DFT results

Calculations on (benzene)(1,3-cyclohexadiene)ruthenium adsorbed on clean Cu(111) (0.88 nm² surface unit cell) with r2SCAN+rVV10 yield a closest C···Cu contact, C of the molecule to Cu of the surface of 2.81 Å and a net Bader charge on the adsorbed molecule of 0.05 e.